DFT results

| Formula | Case | Theory | Remark | Result |
|---|---|---|---|---|
| otherwise H-covered Si(110) | reaction SiH4(g) → SiH3* + H* (dissociative adsorption) at two bonded surface atoms (bare Si and bare Si), 1.25 nm² cell | RPBE//r2SCAN+rVV10 | r2SCAN+rVV10 missed its lab check on barriers | activation barrier (from the adsorbed state) 0.34 eV; transition-state energy (relative to the separated reactants) 0.48 eV; reverse barrier 2.16 eV; overall barrier (largest rise from any state to a later one) 0.48 eV |
| otherwise hydrogen-covered silicon (001)-(2×1) surface | reaction SiH3CH3(g) → SiH3* + CH3* (dissociative adsorption) at neighbouring atoms of two dimers in one row (bare Ge and bare Ge), surface cell area 2.36 nm² | rev-vdW-DF2//r2SCAN+rVV10 | r2SCAN+rVV10 missed its lab check on barriers | activation barrier (from the adsorbed state) 1.19 eV; transition-state energy (relative to the separated reactants) 0.63 eV; reverse barrier 2.43 eV; overall barrier (largest rise from any state to a later one) 1.19 eV |
| amorphous SiO₂ surface with 4.1 fluorine atoms per square nanometer | etch step (*O)2SiF2 + H(g) → (*O)SiHF2 + *O• (H• breaking the Si-O back bond, from the Si side), Si–F = 1.56/1.58 Å and Si–O = 1.60/1.61 Å for one Si of the site before scission of its 1.60 Å bond, 1.45 nm² supercell | RPBE//r2SCAN+rVV10 | r2SCAN+rVV10 missed its lab check on barriers; a lower path may exist; one patch of a glass that a learned potential made; one site of one small amorphous model; semilocal DFT tends to lower or remove radicals' barriers; the surface is metastable, as it has a lower form | activation barrier (from the adsorbed state) 2.05 eV; transition-state energy (relative to the separated reactants) 2.11 eV; reverse barrier 0.51 eV; overall barrier (largest rise from any state to a later one) 2.11 eV |
| amorphous Al2O3 with 7.2 OH per nm² | reaction [C2H5O]* + Mo(PhEt)2 → [C2H5O]Mo(PhEt)* + PhEt (Mo(PhEt)2 = bis(ethylbenzene)molybdenum) at a full inhibitor layer of ethanol (bound by EtOH + OH* → C2H5O* + H2O; 5.4 per nm²), less one molecule per cell,, 1.11 nm² cell | rev-vdW-DF2//r2SCAN+rVV10 | not checked against measurements; crowded by its periodic images; from a constrained structure, not a true saddle; one patch of a glass that a learned potential made; the slab has a lower form; the top may be a constrained point on the way into the layer | activation barrier (from the adsorbed state) 3.20 eV |
| clean tungsten (110) surface | reaction MoO2Cl2 → MoO2Cl* + Cl* at a full inhibitor layer of acetic acid (bound by AcOH → C2H3O2* + ½ H2; 7.4 per nm²), 1.48 nm² surface unit cell | r2SCAN+rVV10 | not checked against measurements; from a constrained structure, not a true saddle; the adsorbed precursor is ionized, so this holds only at about one per cell; the inhibitors move aside, over an unknown barrier | activation barrier (from the adsorbed state) 1.58 eV |
| Ge(110):H (1 H per top Ge) | etch step (*Ge)(*GeH)2GeH + HCl(g) → (*Ge)(*GeH)2GeCl + H2(g) (HCl replacing H), 1.36 nm² supercell | HSE06-D3(BJ)//r2SCAN+rVV10 with a ωB97M-V cluster correction | r2SCAN+rVV10 missed its lab check on barriers | activation barrier (from the adsorbed state) 1.52 eV; transition-state energy (relative to the separated reactants) 1.38 eV |
| β-Si₃N₄(0001) with 6.0 surface NH₂ and 6.0 surface NH species per square nanometre | reaction N-H* + Zr(NMe2)4 → N-Zr(NMe2)3* + HNMe2 (first ligand exchange), surface cell area 1.50 nm² | r2SCAN+rVV10 | this method missed its lab check on barriers | activation barrier (from the adsorbed state) 0.69 eV; transition-state energy (relative to the separated reactants) -0.24 eV; reverse barrier (from the adsorbed products) 0.56 eV; overall barrier (largest rise from any state to a later one, desorption included) 0.69 eV |
| amorphous HfO₂ surface with an OH density of 6.7 nm⁻² | reaction [C5H7O2]* + Hf(NEtMe)4 → NEtMe* + [C5H7O2]Hf(NEtMe)3* (Hf(NEtMe)4 = tetrakis(ethylmethylamido)hafnium) at a full inhibitor layer of acetylacetone (enol) (bound by Hacac + OH* → C5H7O2* + H2O; 3.3 per nm²), less one molecule per cell,, 1.19 nm² surface unit cell | ωB97M-V//r2SCAN+rVV10 | not checked against measurements; crowded by its periodic images; from a constrained structure, not a true saddle; one patch of a glass that a learned potential made | activation barrier (from the adsorbed state) 2.28 eV |
| otherwise bare Si(001)-(2×1) with one P atom immediately beneath the site | reaction Cl* + H* → HCl(g) (recombinative desorption) at the two atoms of one dimer (Si-Cl and Si-H), surface cell area 2.36 nm² | RPBE//r2SCAN+rVV10 | r2SCAN+rVV10 missed its lab check on barriers; no saddle was found | activation barrier 2.31 eV |
| (101̄0)-oriented AlN functionalized with a single NH₂ at every surface Al site and a single H at every surface N site | reaction N-AlMe(OiPr)* + N → N-AlMe(OCMe2)* + NH (hydrogen abstraction by a radical; following N-H* + AlMe2(OiPr) → N-AlMe(OiPr)* + CH4; the grafted Al is bonded to one N and one NH2 of the surface), 0.93 nm² surface cell | rev-vdW-DF2//r2SCAN+rVV10 | not checked against measurements | activation barrier (from the adsorbed state) 0.28 eV; transition-state energy (relative to the separated reactants) 0.14 eV; reverse barrier (from the adsorbed products) 0.11 eV; overall barrier (largest rise from any state to a later one, desorption included) 0.45 eV |
| Ru(0001) with O adatoms occupying 25% of the hcp hollow sites in a (2×2) array | reaction SiMe3(NMe2) → SiMe3* + NMe2* (SiMe3(NMe2) = (dimethylamino)trimethylsilane), 1.01 nm² surface unit cell | r2SCAN+rVV10 | this method missed its lab check on barriers; a higher saddle may lie on the way | activation barrier (from the adsorbed state) 0.59 eV; transition-state energy (relative to the separated reactants) -0.62 eV |